Calculated properties

According to rev-vdW-DF2//r²SCAN+rVV10, the reaction [C2H3O2]* + CoCp2 → C5H5* + [C2H3O2]Co(C5H5) (CoCp2 = bis(cyclopentadienyl)cobalt) at a full inhibitor layer of acetic acid (bound by AcOH + OH* → C2H3O2* + H2O; 3.4 per nm²), less one molecule per cell, on amorphous SiO2 surface with an OH density of 4.1 nm⁻² (supercell area of 1.45 nm²) (remark: not checked against measurements; a higher saddle may lie on the way; from a constrained structure, not a true saddle; one patch of a glass that a learned potential made; the slab has a lower form) has an energy of the transition state with respect to the separated reactants of 1.53 eV and an activation barrier from the adsorbed state of 2.10 eV.
At the PBE0-D3(BJ) level, the gas-phase reaction PMe2(OSiMe3) → PMe2 + OSiMe3 shows a d(P-O) to the leaving ligand in the reactant of 1.647 angstrom, a cumulative Wiberg-Mayer bond order of the leaving ligand to the remaining fragment of 0.82, a k_rel (relaxed force constant) of the bond undergoing dissociation of 405 N/m, a Q_Bader(L), L = leaving ligand, reactant geometry of -0.77 e and a De to unrelaxed fragments of 412 kJ mol⁻¹.
At the DFT-r2SCAN level, layered hexagonal GaN alloyed with Y (33.3% of the cation sublattice), flat layers imposed (epitaxial constraint: wurtzite-phase (0001), biaxial strain +1%, single quasirandom configuration, Ga32Y16N48) (remark: not checked against measurements) shows an a of 3.439 angstrom and a c-axis lattice parameter of 5.118 angstrom.
According to DFT-PBEsol, vacancy-compensated In-doped Pca2₁ ZrO2, In on 6.25% of cation sites and vacancies on 1.56% of O sites (film orientation (001), 0% biaxial strain, Zr30In2O63 simulation cell, one quasi-random structure) (remark: not checked against measurements) has an a of 5.257 angstrom, a unit-cell parameter b of 5.060 angstrom and a c-axis lattice parameter of 5.089 angstrom.
At the DFT-r2SCAN level, Si solute at the fcc Rh Σ3 (112)[1-10] STGB (areal solute density 1.41 atoms/nm²) (remark: this method missed its lab check) shows a minimum segregation energy over all sites, relative to the most stable bulk Rh site (negative if bound) of -0.41 eV.
According to transition-state theory on rev-vdW-DF2//r²SCAN+rVV10 (no better than guessing on published processes), the initial uptake of tricarbonyl(trimethylenemethane)ruthenium after the inhibitor pentanenitrile (100 Pa; a layer with a one-molecule gap in each cell wherever it stays) on bare Ru(0001) versus methylated amorphous SiO2 (SiOCH model) with 2.8 Si-CH3 per nm² and 1.4 OH per nm² (10 Pa precursor partial pressure) (remark: this method missed its lab check on sticking probabilities; first steps on ideal surfaces, not a film's selectivity; one patch of a glass that a learned potential made; the slab may have a lower form; this approach missed its lab check on selectivity; uptake on Ru(0001) may be too high; uptake on SiOCH may be too low) has a log10 uptake rate on Ru(0001) minus log10 uptake rate on SiOCH at 150 °C of 11.3.
At the RPBE + dilute-defect thermodynamics level, Si_Ti in hexagonal Ti5Si3 (P63/mcm, no. 193) (6-fold site with site symmetry m2m) (remark: not checked against measurements) shows an effective formation energy at 300 °C in the stoichiometric crystal of 4.04 eV, an apparent defect formation energy at 300 °C, 0.2 at.% excess Si of 1.69 eV and an apparent defect formation energy at 300 °C, 0.2 at.% excess Ti of 5.50 eV.
At the CCSD(T)//ωB97X-D3(BJ) level, gaseous VOBr3 (name: tribromooxovanadium) (remark: not checked against measurements) shows an IE_ad of 10.63 eV.
At the r²SCAN+rVV10 level, a free-standing (111) film of 5 cation layers cut from cubic P-43m HfO2 (with 1 HF taken up on each face per 44 Å² cell) (remark: not checked against measurements; the film left that phase as it relaxed, and what it became depends on the search; sensitive to the arrangement of H; the k-mesh can miss a band edge) shows an ionization energy averaged over both surfaces of 7.67 eV, a mean electron affinity of the two faces of 2.64 eV and a calculated E_gap (counting any surface states) of 5.03 eV.
At the LAK with a full core hole on r²SCAN geometries level, an O atom (neighbours Zn at 1.97 Å (which has 5 O), Zn at 1.98 Å (4 O), Zn at 2.02 Å (5 O), In at 2.21 Å (6 O)) in a-In-Zn-O (cation ratio In:Zn = 1:3) (pristine structure from quench run 1, 1 eV line broadening, absolute energy scale set by the measured peak of ZnO) (remark: such values missed their lab check; a learned potential made the glass) shows an O K-edge absorption threshold (taken at a cross-section of 0.25 Mb) of 531.78 eV, a spectral centroid Ec of the oxygen K-edge absorption in the range 528 to 548 eV of 538.47 eV, an O K-edge XAS peak position (1st of 5 peaks) of 533.6 eV, an O K-edge XAS peak position (peak 2 of 5) of 535.9 eV, a position of the 3rd of 5 oxygen K-edge X-ray absorption peaks of 537.2 eV and an O K-edge XANES peak energy (peak 4 of 5) of 540.3 eV.
At the transition-state theory on optB88-vdW//r²SCAN+rVV10 level, the reaction Mo(PhEt)2 → C16H19Mo* + H* (by C-H scission, on the surface's metal atoms; Mo(PhEt)2 = bis(ethylbenzene)molybdenum) at a full inhibitor layer of trimethoxy(propyl)silane (bound by Si(nPr)(OMe)3 → SiC5H13O2* + CH3O*; 1.7 per nm²) on clean TiN(100) (lateral cell area 1.78 nm², under 10 Pa of gas) (remark: not checked against measurements; an unconfirmed saddle; assumes that the H is carried off; with estimated vibrations) shows a log10(r_net / s⁻¹) per site at 150 °C, competing reactions neglected of -17.2, a log10(r_net / s⁻¹) per site at 250 °C, competing reactions neglected of -14.2 and a log10(r_net / s⁻¹) per site at 350 °C, competing reactions neglected of -12.2.
At the ωB97X-D3(BJ) level, the gas-phase reaction CH3C(O)OH + cyclo[OSiH2OSiH2OSiH2OSiH2] → CH3C(O)OSiH2OSiH2OSiH2OSiH2OH (second reactant: a molecular model of a siloxane ring of four Si; surface modeled: silica) shows a Δ‡S at 298 K and 1 bar (singlet PES, referenced to separated reactants) of -192.1 J/(mol K) and a zero-point vibrational energy contribution to the enthalpy of activation from separated reactants along the singlet path of 2.9 kJ mol⁻¹.